{"formula": "triclinic Sb12Se2Te21", "sg": "P1", "case": "widely separated impurity pair", "xc": "r²SCAN+D3(BJ)", "calculated energy separation between the highest filled and lowest empty states [eV]": 0.000}